Simulation summary

At the SCAN+rVV10 level, Sr4PBiO [I4mm] shows a formation energy of -1.74 eV/atom.

According to DFT-PBEsol, SrZnF4 [Cmcm] has a formation energy of -3.07 eV/atom.

According to DFT-PBEsol, PtAu4In [P-6m2] has a formation energy of -0.01 eV/atom.

At the mBEEF level, HfWNbC3 [P3m1] shows a formation energy of -0.47 eV/atom.

According to r2SCAN+rVV10, Ir3RuO8 [Immm] has a formation energy of -1.05 eV/atom.

At the hybrid DFT (HSE06) level, KRb3I4 [Cmmm] shows a formation energy of -1.70 eV/atom.

According to DFT (LDA), Nb3Ga2 [P4/mbm] has a formation energy of -0.42 eV/atom.

At the hybrid DFT (HSE06) level, InAlAsSb [P4/mmm] shows a formation energy of 0.00 eV/atom.

At the RPA@r2SCAN level, As2SeTe2 [R-3m] shows a formation energy of -0.04 eV/atom.

At the DFT-PBEsol level, Sc6Si2BC [C2/m] shows a formation energy of -0.56 eV/atom.

According to DFT (LDA), cubic double perovskite Pb2InNbO6 (remark: doubtful: it includes the strain energy of another functional's geometry) has a formation energy of -2.03 eV/atom.

At the DFT-PBEsol level, SnSiCo6Ge4 [P6/mmm] shows a formation energy of -0.29 eV/atom.

At the r2SCAN+rVV10 level, WSn2S6 [R-3] shows a formation energy of -0.59 eV/atom.

According to BEEF-vdW, TaIn2O4 [Imma] (remark: doubtful: it includes the strain energy of another functional's geometry) has a formation energy of -1.80 eV/atom.

According to optB86b-vdW, BaSr3Ti4O12 [Amm2] (remark: doubtful: it includes the strain energy of another functional's geometry) has a formation energy of -3.43 eV/atom.

At the MACE-MPA-0 (machine-learned potential) level, Nb3Mo2Ru [Cmmm] shows a formation energy of -0.21 eV/atom.

At the DFT (r2SCAN) level, Rb2Ga2As2O [C2/m] shows a formation energy of -1.00 eV/atom.

According to DFT (r2SCAN), La2Pt4InSn3 [P-4m2] has a formation energy of -0.98 eV/atom.

At the SevenNet-0 (machine-learned potential) level, HfAsO4F [C2/m] shows a formation energy of -2.44 eV/atom.

According to PET-MAD-S 1.6 (machine-learned potential), MgZn4S3Se2 [I-4m2] has a formation energy of -1.06 eV/atom.

At the DFT-PBEsol level, HfS2 [Pca2_1] shows a formation energy of -1.51 eV/atom.

According to DFT (LDA), Cu5Hg [Cmmm] has a formation energy of 0.06 eV/atom.

At the DFT (r2SCAN) level, YHgSTe [R-3m] (remark: doubtful: it includes the strain energy of another functional's geometry) shows a formation energy of -1.23 eV/atom.

According to MACE-MPA-0 (machine-learned potential), CoNi3Cu3 [I4mm] has a formation energy of 0.06 eV/atom.

At the DFT (r2SCAN) level, ZrScRu [Pmmm] shows a formation energy of -0.46 eV/atom.

At the RPA@r2SCAN level, Rh2Al3 [P-3m1] shows a formation energy of -0.81 eV/atom.

According to SevenNet-l3i5 (machine-learned potential), C12Cl8N4S2 [C2/m] (remark: doubtful: it includes the strain energy of another functional's geometry) has a formation energy of 0.23 eV/atom.

According to hybrid DFT (HSE06), Tl2TaSBr5 [I4mm] has a formation energy of -1.03 eV/atom.

According to DFT-PBEsol, VMnAl2 [P4/mmm] has a formation energy of -0.21 eV/atom.

At the vdW-DF-cx level, Ta7Ru [I4/mmm] shows a formation energy of -0.13 eV/atom.

According to DFT-PBEsol, Mn5In [Cmmm] has a formation energy of 0.14 eV/atom.

At the BLYP+D3(BJ) level, C16H48Ge4Al2P2 [P-1] (remark: doubtful: it includes the strain energy of another functional's geometry) shows a formation energy of -0.19 eV/atom.